DFT results

When thorium at the coincidence-lattice interface of iridium (111) with the nitrogen-terminated (0001) face of WC-type TaN (most stable site, solute coverage 1 atom per 1.02 nm², 16:13 coincidence cell, 13.9° rotation, TaN strained 2.7% and 2.7%) is calculated with r2SCAN (remark: an idealized interface, with no sites tried inside the TaN), the shortest Th-N distance from the solute is 2.24 Å, the shortest Th-Ir distance from the solute is 2.76 Å, the shortest Th-Ta distance from the solute is 3.07 Å, the Bader charge on the Th solute atom is 2.19 e and the Voronoi cell volume of the Th solute is 18.9 Å3.